orthorhombic Pd$_{5}$CaSb$_{3}$ (Cmcm)
functional: r²SCAN
volume per atom: 21.0 Å³/atom

rhombohedral Al$_{3}$IrZr$_{2}$ (R$\bar{3}$m)
functional: r²SCAN
volume per atom: 17.0 Å³/atom

Sc6Mg2Co (Amm2)
functional: r²SCAN
volume per atom: 22.9 Å³/atom

monoclinic ZnPdCoZr$_{2}$ (P2$_{1}$/m)
functional: r²SCAN
volume per atom: 16.9 Å³/atom